Calculations on a C atom (bonded to N and 3 C) of intact adsorbed Ta(NtBu)(NEt2)3 on amorphous Al2O3 with 7.2 OH per nm² (coverage 0.45 per nm²) with r2SCAN+rVV10 (remark: one small patch, and a learned potential made the glass; the surface is metastable, as it has a lower form; at best metastable, as a reacted form is lower) yield a bond distance R(C–N) of 1.46 Å, a smallest bond length d(C–C) of 1.53 Å, a longest C–C bond length of 1.54 Å and a height h above the top non-H atom of the adsorbate-free slab of 2.3 Å. With r2SCAN+rVV10, we obtain for CoSi2(111) with an Si-Co-Si surface trilayer, originally bare, with an adsorbed S density of 3.6 atoms nm⁻² (1.10 nm² cell) (remark: a rebuilt layer, which a real surface needn't reach) a pre-modification mean Bader charge of surface Si that becomes bonded to 1 added S of 0.41 e, a post-modification mean Bader charge of surface Si bound to 1 added S of 1.00 e, a starting mean length of the surviving Si–Co back bonds at surface Si to which 1 added S will be bonded of 2.264 Å and a mean d(Si–Co) of intact back bonds, post-modification, surface Si with 1 added S of 2.295 Å. Calculations on the reaction 1/2 O2(g) → O(surface) on ZrN(100) slab, initially bare, with O surface coverage of 7.2 atoms per square nanometre (0.84 nm² cell) with r2SCAN+rVV10 (remark: not checked against measurements; a rebuilt layer, which a real surface needn't reach; the slab may be too thin) yield a mean energy of reaction for building up this coverage from zero of -4.37 eV and a mean energy of reaction for raising the coverage from 4.8 per nm² to this value of -4.48 eV. With RPBE ΔSCF on r2SCAN+rVV10 geometries, we obtain for an O atom (bonded to C, and to 2 W of the surface) of intact adsorbed butanal on pristine tungsten (110) substrate (coverage 0.88 per nm²) (remark: its lab check passed, but had no case like this) an O 1s core-level binding energy relative to EF (calibrated against one experimental peak) of 531.50 eV. Calculations on Zr migration by the vacancy mechanism in Mo3Al (space group Pm-3n) (on Mo's site, paired with a vacancy of Mo) with RPBE on r2SCAN geometries (remark: not checked against measurements; an upper bound; activation energies built on it missed their lab check) yield a barrier to long-range 3D migration of 3.74 eV and a highest saddle-point energy for solute jumps, relative to the most stable solute–vacancy pair of 3.09 eV. Calculations on the band of the umbrella of CH3 bonded to Si (3 modes per cell) at the reacting site after the step O-H* + SiMe3(NMe2) → O-SiMe3* + HNMe2 on Si0.5Ge0.5(100), with OH on each dimer's Si and H on its Ge, on alternate sides of the row (1.2 nm² cell) with GGA-PBEsol (remark: one random arrangement of the alloy; the product may have lower forms) yield a harmonic freq. (intensity-weighted avg.) of 1198 cm⁻¹. Calculations on Ni on Si's site in Si2N2O (space group Cmc21) (charge 0, spin 2, about C1 symmetry, nucleus: Si with 1 O at 1.61 Å and 3 N at 1.71 to 1.75 Å, 3.09 Å from the atom with the most spin) with r2SCAN on HSE06 geometries (remark: the isotropic part lacks core polarization) yield a Fermi-contact hyperfine coupling a for silicon-29 of 5.22 MHz and an anisotropic ²⁹Si hyperfine constant b (A∥ = a + 2b) of -0.27 MHz. With LC-ωPBE, we obtain for a dangling bond of As3≡Ga• type near the GaAs(110)/HfO2 interface (1.0 Å into the GaAs from interface 2, the lower (110) face of GaAs against HfO2, total charge 0, reaction: Ga• + H2O → Ga-OH + H) (remark: one path at one site in one model; the dangling bond's spin starts on another atom; the released atom ends up bonded, not free; the reactants have a lower arrangement; not checked against measurements) a ΔE‡ (forward) of 0.56 eV and a ΔE_rxn of -0.71 eV. With PBE0-D3(BJ)/SMD//B3LYP-D4, we obtain for the Ge-O cleavage reaction in the wet etch of Ge silicate by aqueous OH⁻ (model cluster GeF3-OSi(OH)3) (3 further explicit waters, etchant at 1 mol/L, associative path) (remark: this method missed its lab check) a Δ‡G at 25 °C (greatest increase from the reactants or any preceding local minimum) of 40.6 kJ/mol and a log10(k_Eyring/s⁻¹) per bond at 25 °C with 1 mol/L etchant of 5.7. Calculations on Hf_1 on Al(100) with transition-state theory on RPBE with r2SCAN+rVV10's prefactor (remark: the same calculation in r2SCAN+rVV10 missed its lab check on barriers) yield an adatom hop rate per path along the easy diffusion direction at 25 °C of 2.1 s⁻¹, an adatom hop rate per path along the easy diffusion direction at 100 °C of 560 s⁻¹, an adatom hop rate per path along the easy diffusion direction at 250 °C of 330000 s⁻¹ and an adatom hop rate per path along the easy diffusion direction at 400 °C of 1.1e+07 s⁻¹. Calculations on an In atom (bonded to 5 O; 3.76 Å from the defect) at interstitial H (charge -1; as H on metal; nearest metals In at 1.8 Å, In at 2.0 Å, In at 3.1 Å, In at 3.2 Å and In at 3.2 Å) in amorphous In2O3 with HSE06 on r2SCAN geometries (remark: such values missed their lab check, which had only other elements; a learned potential made the glass; usually not the lowest form at this charge; the sign means little, as η is near 1) yield a quadrupole coupling constant C_Q of ¹¹⁵In of -281 MHz. With DFT-LDA, we obtain for a bilayer of MoSiGeN4 (N-Ge-N-Mo-N-Si-N from the bottom) on WSi2N4 in AbBcBbA CbBaBbC stacking (sites lettered from the bottom, anions in capitals, strained to a common lattice) (remark: not checked against measurements) a relative stacking energy, referenced to AbBcBbA BaAcAaB of 39.12 meV per unit cell, an interlayer spacing d (between the facing atomic planes) of 3.097 Å, an electrostatic potential of the top vacuum region relative to the bottom one of 538.3 mV, a rigid-layer shear (C) mode frequency of 6.9 cm⁻¹ and an ω_LBM (rigid layers) of 21.0 cm⁻¹. Calculations on the aqueous cleavage of the Si-H bond of Si(OSiH3)3-H (a cluster model of silicon's native oxide) by water (helped by ethylenediamine) (3 further explicit waters, etchant at 1 mol/L, associative path) with ωB97M-V/C-PCM//B3LYP-D4 (remark: this method missed its lab check) yield a Gibbs free energy of the intermediate (adduct) relative to the separated reactants at 25 °C of 24.1 kJ/mol and a ΔG(TS2) vs. separated reactants (Si-H breaks, 2 H transfers, 25 °C) of 59.4 kJ/mol. With r2SCAN ΔSCF on r2SCAN+rVV10 geometries, we obtain for an F atom (bonded to C, and to Hf of the surface) of intact adsorbed CHF3 on fluorinated monoclinic HfO2(-111), with 18.3 F per nm² (coverage 0.76 per nm²) (remark: not checked against measurements; the surface is metastable, as it has a lower form) a F 1s XPS chemical shift referenced to the F atom bonded to C in the free CHF3 molecule of -0.38 eV, an initial-state term of ΔEB(F 1s) relative to F attached to C in CHF3 gas of 1.35 eV and a final-state contribution to the F 1s core-level shift relative to F bonded to C in gas-phase CHF3 of -1.73 eV. With HSE06 on r2SCAN geometries, we obtain for an O atom (bonded to 1 Ga and 2 Zn; 2.98 Å from the defect) at an O vacancy (charge 0; the missing O was bonded to 2 Ga and 2 Zn; nearest metals Ga at 1.5 Å, Ga at 1.6 Å, Zn at 2.5 Å, Zn at 2.8 Å and Zn at 3.3 Å) in amorphous mixed oxide of indium, gallium and zinc in the atomic proportions 1:1:4 (remark: such values missed their lab check; a learned potential made the glass; includes a lasting rearrangement of the glass; the sign means little, as η is near 1) a ¹⁷O C_Q of 4.16 MHz. Calculations on the band of the rock of CH3 bonded to Si (mixed with the motion of the slab's own bonds; the 2nd highest in wavenumber of 3 such; 3 modes per cell) at the reacting site after the step O-H* + SiMe3(NC4H8) → O-SiMe2(NC4H8)* + CH4 on amorphous SiO2 with 4.1 OH/nm² (1.5 nm² cell) with rev-vdW-DF2 (remark: such values missed their lab check in r2SCAN+rVV10; one small patch, and a learned potential made the glass; the product may have lower forms) yield a harmonic freq. (intensity-weighted avg.) of 727 cm⁻¹. Calculations on an O atom (of a hydroxyl; neighbours Ga at 1.83 Å (which has 4 O), Zn at 1.92 Å (4 O); H at 0.981 Å; 0.98 Å from the defect) at interstitial H (charge +1; as a hydroxyl; nearest metals Ga at 2.4 Å, Zn at 2.6 Å, Ga at 2.7 Å, Ga at 2.9 Å and Zn at 3.0 Å) in amorphous mixed oxide of indium, gallium and zinc in the atomic proportions 1:3:2 (1 eV broadening, energy scale calibrated to ZnO's measured peak) with r2SCAN with half a core hole (remark: such values missed their lab check; a learned potential made the glass) yield an O K-edge onset energy (σ = 0.25 Mb) of 534.72 eV, an O K-edge XAS centroid (528–548 eV) of 540.60 eV and an energy of the sole O K-edge XANES peak of 539.2 eV. Calculations on a surface Al atom (bonded to 3 N, and to N of the adsorbate; 0.2 Å above the adsorbate-free surface's top heavy atom) beside the adsorbed product of the step SiH3(NiPr2) → SiH3* + NiPr2* on bare AlN(10-10) (coverage 1.08 per nm²) with PBEsol ΔSCF on r2SCAN+rVV10 geometries (remark: its lab check passed, but had no case like this; its calibration, in a metal, may not carry over; the product may have lower forms) yield an EB(Al 2p3/2) (adsorbate-free surface E_vac = 0, calibrated to one experimental line) of 78.14 eV. With DFT-LDA, we obtain for α-PbO2-type TiO2 with 1 Zn for Ti and 2 Sb for Ti in 16 formula units (lowest arrangement found, stress-free) (remark: the same calculation in r2SCAN+rVV10 missed its lab check; the rutile cell can't hold a distortion that may lower it; these methods wrongly put other TiO2 phases below rutile; the α-PbO2-type cell's phonons weren't tested) a relative energy (rutile = 0) of -19.8 meV per formula unit. Calculations on gaseous VOBr2 (name: dibromooxovanadium) with binary-encounter-Bethe (BEB) theory on G0W0 levels//ωB97X-D3(BJ) (remark: not checked against measurements) yield a maximum total ionisation cross section by electron impact of 12.8 Å² and an electron impact energy at maximum σ_ion of 71 eV. Calculations on CdSe (space group P63mc) (wurtzite structure, in tension along [0001], other stresses relaxed) with r²SCAN yield a smallest Christoffel matrix eigenvalue ρv² over all directions at 15% tensile strain of 6.9 GPa. Calculations on the reaction 4 TiF4(g) + 6 SiH2Cl2(g) → TiSi2(s) + 3 TiCl4(g) + 4 SiF4(g) + 6 H2(g) with rev-vdW-DF2 (remark: this method missed its lab check, putting depositions too far uphill) yield a reaction energy without zero-point or thermal corrections of -4.73 eV, a ΔG_rxn (200 °C, each gas at 1 bar) of -5.54 eV, a ΔG_rxn (300 °C, each gas at 1 bar) of -5.67 eV and a ΔG_rxn (400 °C, each gas at 1 bar) of -5.83 eV. Calculations on an O atom (bonded to 2 In and 2 Zn at 1.92 to 2.50 Å) in amorphous In-Zn oxide (In:Zn = 2:1) (defect-free, quenched sample 5) with HSE06 on r2SCAN geometries (remark: such values missed their lab check; a learned potential made the glass) yield a ¹⁷O C_Q of -2.52 MHz. Calculations on the reaction SiCl* + H* → HCl* + Si* on Si-terminated tetragonal MoSi2(112) precovered with 14.5 O per nm² (1.24 nm² cell) with rev-vdW-DF2 (remark: this method missed its lab check on clean surfaces' barriers; the surface itself rearranges; the layer rearranges into a higher form than its reference, and a lower one may exist; the layer has a lower arrangement that the search missed; the barrier may be too high, as the path starts above the reactants' lowest state; may include a further rebuilding of the surface) yield a reverse reaction barrier with respect to separately adsorbed products of 1.96 eV.